Computed values

C15 Al₂La | r2SCAN+rVV10 | elastic constant C33 150 GPa | elastic constant C44 43.7 GPa | elastic constant C66 43.7 GPa